We ran HSE06 on r2SCAN geometries on an O atom (bonded to 3 Ga at 1.86 to 2.00 Å) in InGaZnO<sub>4</sub> in the amorphous phase (defect-free, quenched sample 4) (remark: such values missed their lab check; a learned potential made the glass) and found that its ¹⁷O quadrupole coupling C_Q (eQV_zz/h) is 3.67 MHz.